Simulation summary

With r2SCAN, we obtain for Ge substituting for As (next to 1 Ga and 3 In) in rhombohedral In2Ga2PAs3 (space group R3m) (8.33% Ge) (remark: doubtful: the moment doesn't fit the electron count, so bands are partly filled on this k-mesh) a net spin magnetisation per cell of 0.558 Bohr magnetons and a max. atomic spin moment m_s of 0.113 Bohr magnetons. With HSE06, we obtain for the orthorhombic ordered Sn0.5Ge0.5O2 (100) surface (space group Cmmm) (12.9 Å film) an ionization potential (IP) of 9.10 eV. With PET-OMat-S (machine-learned potential), we obtain for neutral antisite Se on the Te sublattice in hexagonal WSeTe (space group P-6m2) (24-atom cell, from the pure elements) (remark: doubtful: it includes the strain energy of another functional's geometry) an energy of formation of -0.84 eV. With PBEsol, we obtain for vanadium substituting for Ta in hexagonal TaNb2N3 (space group P-6m2) (1 in 4) a substitutional energy of 0.23 eV.